Computed values

Ca$_{6}$AuIn$_{2}$ intermetallic (P$\bar{6}$2m) by DFT-r2SCAN -> theoretical bandgap 0.00 eV
CdCuAgSiS$_{4}$ (I$\bar{4}$) by DFT-HSE06 -> E$_{f}$ -0.61 eV per atom
CuAl$_{7}$Ru$_{8}$O$_{32}$ (copper aluminum ruthenium oxide) (P$\bar{1}$) by DFT-r2SCAN -> density 5.53 g/cm³, formation energy with respect to competing phases 17 meV atom⁻¹, cohesion energy 5.38 eV per atom
Y$_{3}$ThBi$_{4}$ intermetallic (Cmmm) by r2SCAN+rVV10 (remark: 100% if the elements aren't told apart) -> fraction of the Wulff shape covered by the predominant {hkl} family 67 %
SrCu$_{2}$O$_{2}$ (strontium copper oxide) (I4$_{1}$/amd), neutral V$_\text{Sr}$, strontium-rich environment by DFT-r2SCAN -> energy of formation 5.50 eV
Mg$_{2}$ZnP$_{2}$ (magnesium zinc phosphide) (P3m1), (11$\bar{2}$0)-oriented surface by r2SCAN+rVV10 -> surface energy 1.02 J m-2
Rb$_{2}$SeCl$_{4}$ (P4/mmm) by DFT-r2SCAN -> density 2.78 g/cm³, formation energy with respect to competing phases 31 meV atom⁻¹, cohesion energy 2.77 eV per atom
SrPt$_{4}$P$_{6}$ (strontium platinum phosphide) (C2/c) by DFT-r2SCAN -> modulus of rigidity (G) 79 GPa, tensile modulus 202 GPa
LiZr2(AsO4)3 (R-3c) by r2SCAN+rVV10 -> net magnetization 0.00 μB per atom
Ga$_{4}$SnO$_{8}$ (gallium tin oxide) (C2/m) by HSE06 with spin-orbit coupling where it matters, at 300 K -> HSE06 electron DOS mass 0.29 mₑ
LiH$_{5}$C$_{3}$O$_{4}$ (P2$_{1}$/c) by r2SCAN+rVV10 -> modulus of rigidity (G) 8 GPa, tensile modulus 22 GPa
Zr$_{3}$CBi (130) (Cmcm) by DFT-r2SCAN -> surface energy 1.27 J m-2
Ba$_{2}$Sn$_{3}$O$_{8}$ (barium tin oxide) (C2/m) by DFT-r2SCAN -> hydrogenic donor binding energy 72.2 meV, orbit radius of a donor electron in the hydrogenic model 10.2 angstrom, effective static dielectric constant seen by a point charge 9.9
CuIn$_{2}$Se$_{4}$ (copper indium selenide) (I$\bar{4}$), (100)-oriented surface by r2SCAN+rVV10 -> surface energy 0.46 J m-2
Pt$_{2}$Au$_{3}$ intermetallic (R$\bar{3}$m) by DFT-r2SCAN -> modulus of rigidity (G) 36 GPa, tensile modulus 101 GPa
Hf$_{5}$CN$_{4}$ (R$\bar{3}$m), In as a dilute alloying solute by DFT-r2SCAN -> heat of solution of indium on the hafnium sublattice 2.79 eV, E$_{sol}$(In_Hf) at the solubility limit 2.79 eV, ΔV per In-for-Hf substitution 2.5 Å^3
Cs4SiTe4 (P-43n) by r2SCAN+rVV10 -> net magnetization 0.00 μB per atom
MgCN2 (R-3m) by r2SCAN+rVV10 -> E$_{f}$ -0.80 eV per atom [experiment: formation enthalpy = -60.3 kcal/mol (298 K)]
HoRhZn intermetallic (Pnma) by DFT-r2SCAN -> E$_{f}$ -0.80 eV per atom
SnGa$_{4}$Sb$_{2}$Te (I$\bar{4}$2m) by G0W0@r2SCAN (with r2SCAN's spin-orbit coupling added) -> theoretical direct QP gap (G₀W₀+SOC) 0.41 eV, theoretical ΔE$_{g}$ (direct minus fundamental, SOC-corrected G0W0) 0.00 eV
Ca2PN3 (Cmce) by DFT-r2SCAN -> net magnetization 0.00 μB per atom
Al$_{15}$NiGe$_{16}$O$_{48}$ (C2) by DFT-r2SCAN -> E$_{f}$ -2.39 eV per atom
Al$_{2}$Mg$_{3}$Ge$_{3}$O$_{12}$ garnet by DFT-r2SCAN -> modulus of rigidity (G) 69 GPa, tensile modulus 179 GPa
alpha-hafnium oxide phosphate (10$\bar{1}$) (C2/m) by r2SCAN+rVV10 -> surface energy 0.71 J m-2
Ni$_{2}$BiS (nickel bismuth sulfide) (I4/mmm) by r2SCAN+rVV10 -> bulk modulus 83 GPa
Hg$_{27}$AsS$_{26}$ (110) (F$\bar{4}$3m) by DFT-r2SCAN -> workfunction 5.79 eV
Cu$_{4}$Mo$_{5}$O$_{17}$ (copper molybdenum oxide) (P$\bar{1}$) by DFT-HSE06 -> theoretical min. direct gap 1.70 eV, theoretical band gap including spin-orbit coupling 1.66 eV
NbZrO$_{4}$F (100) (Cc) by DFT-r2SCAN -> surface energy 0.58 J m-2
Ti$_{3}$Pd intermetallic (P4/mmm) by DFT-r2SCAN -> modulus of rigidity (G) 45 GPa, tensile modulus 120 GPa
ErPdTl (P-62m) by DFT-r2SCAN -> bulk modulus 96 GPa
LaRh5P2 (Immm), (103) surface by the study of adsorption in HSE06+D4 (starting from r2SCAN's structures) -> adsorption energy of hydrogen from HSE06 with the D4 dispersion correction -0.93 eV, ΔE$_{ads}$(CO) at the HSE06-D4 level -2.33 eV, E$_{ads}$(H) − E$_{ads}$(CO) (HSE06+D4) 1.40 eV
M-neodymium niobate by DFT-r2SCAN -> E$_{f}$ -3.40 eV per atom